Simulation summary

Cd5PbSe4Te2 (P3m1) was studied in DFT (PBEsol), where its hole effective mass (harmonic mean over directions) equals 0.283 m_e. Within EV93, ZnCdAl4O8 (C2/m) (remark: doubtful) is found to have a hole effective mass (harmonic mean over directions) of 1.834 m_e. Within DFT (PBEsol), Pb6SiO8 (F-43m) is found to have a hole effective mass (harmonic mean over directions) of 2.088 m_e, a Voigt–Reuss–Hill shear modulus of 21.26 GPa, a polycrystalline Young's modulus (Hill) of 53.25 GPa, a second-order elastic constant C11 of 55.70 GPa and a second-order elastic constant C12 of 25.90 GPa. Within r2SCAN meta-GGA, Mg2PbGeN4 (Pmn21) is found to have a hole effective mass (harmonic mean over directions) of 0.673 m_e. In2AuAlSb2P2 (P1) was studied in optB86b-vdW, where its hole effective mass (harmonic mean over directions) equals 0.473 m_e. Ga2Si2O7 (C2/m) was studied in r2SCAN meta-GGA (remark: doubtful), where its hole effective mass (harmonic mean over directions) equals 1.597 m_e. Within DFT (PBEsol), InGa2Al2P5 (Imm2) is found to have a hole effective mass (harmonic mean over directions) of 0.287 m_e, a Voigt–Reuss–Hill shear modulus of 45.09 GPa, a polycrystalline Young's modulus (Hill) of 114.2 GPa, a Voigt-Reuss-Hill Poisson ratio ν_VRH of 0.266 and a Vickers hardness predicted by an empirical model of 6.808 GPa. CaMgAsI (R-3m) was studied in r²SCAN+D3(BJ), where its hole effective mass (harmonic mean over directions) equals 0.576 m_e. KAsO3 (R-3) was studied in DFT (PBEsol) (remark: doubtful), where its hole effective mass (harmonic mean over directions) equals 3.646 m_e. Within r²SCAN+SOC, Mg2Cd2HgTe5 (R3m) is found to have a hole effective mass (harmonic mean over directions) of 0.162 m_e. Within r2SCAN meta-GGA, K2Mg2PAs (P4mm) (remark: doubtful) is found to have a hole effective mass (harmonic mean over directions) of 0.728 m_e. MgHgGe2P4 (I-4) was studied in DFT (PBEsol), where its hole effective mass (harmonic mean over directions) equals 0.224 m_e, its Voigt–Reuss–Hill shear modulus equals 34.05 GPa, its polycrystalline Young's modulus (Hill) equals 88.22 GPa, its second-order elastic constant C11 equals 105.8 GPa, its second-order elastic constant C12 equals 56.80 GPa and its second-order elastic constant C13 equals 57.28 GPa. RbSc2F7 (Cmmm) was studied in MS0 (remark: doubtful), where its hole effective mass (harmonic mean over directions) equals 4.835 m_e. Within DFT (PBEsol), Bi2AlO4F (C2/m) is found to have a hole effective mass (harmonic mean over directions) of 1.008 m_e, a Voigt–Reuss–Hill shear modulus of 27.21 GPa, a polycrystalline Young's modulus (Hill) of 71.24 GPa, a Voigt-Reuss-Hill Poisson ratio ν_VRH of 0.309 and a polycrystalline longitudinal elastic wave velocity v_l of 3.604 km/s. Within r²SCAN+D3(BJ)-ATM, K2PdH6 (Fm-3m) (remark: doubtful) is found to have a hole effective mass (harmonic mean over directions) of 2.602 m_e. Within LDA (VWN), Sr2AlVO6 (Fm-3m) (remark: doubtful) is found to have a hole effective mass (harmonic mean over directions) of 1.077 m_e.